Simulation summary

We ran harmonic transition-state theory on r2SCAN+rVV10//rev-vdW-DF2 on CH₃CH₂CH₂C(a) → CH₃CH₂CHC(a) + H(a) on CoSi(100)-Co/Si (remark: the same calculation in rev-vdW-DF2 missed its lab check on barriers; the slab's lower magnetic state isn't used) and found that its log10 of the forward rate constant in s⁻¹ (200 °C) is 6.8, its log10 of the forward rate constant in s⁻¹ (300 °C) is 8.1, its log10 of the forward rate constant in s⁻¹ (400 °C) is 8.9 and its log10 of the backward rate constant in s⁻¹ (300 °C, per site at unit coverages) is 10.8.